DFT results

* rock-salt NaBr (Fm-3m), at 6 GPa: PBE+D4 calculated smallest direct gap 4.746 eV; vs experiment: NaBr (NaCl structure, Fm-3m) at ambient pressure: band gap = 7.5 eV
* B3 BeS, at 9 GPa: r2SCAN+D3(BJ) mean electron effective mass 0.35 m_e
* CdMgSSe (P3m1): DFT-PBEsol lowest optical phonon at the zone centre (negative if imaginary) 47.72 cm⁻¹, mean lattice thermal conductivity at 300 K 9.163 W/(m K), lattice thermal conductivity across the c axis at 300 K 9.372 W/(m K), lattice thermal conductivity along the c axis at 300 K 8.744 W/(m K), mean lattice thermal conductivity at 300 K with a single isotope of each element 9.427 W/(m K)
* LaPS4 (I-4): PET-OMat-S+D3(BJ) (machine-learned potential) lowest optical phonon at the zone centre (negative if imaginary) 49.32 cm⁻¹